Within a mean-field microkinetic model on RPBE//rev-vdW-DF2 (worse than guessing on published processes), thermal ALD of HfSi on Si-terminated HfSi(210) (axes b < c < a) from Hf(CH3)2Cp2, then SiHCl3, then H2 (doses: 10 Pa for 2 s then 100 Pa for 10 s then 100 Pa for 10 s, with 5 s purges) (remark: this model missed its lab check; the model has no sink for the precursor's carbon, so any that stays limits growth; some by-products' volatility is assumed; no growth of HfSi; that may be false, as this functional puts deposition too far uphill) is found to have a net GPC (Hf, 400 °C) of 0.00 atoms/nm² and a net GPC (Si, 400 °C) of 0.00 atoms/nm².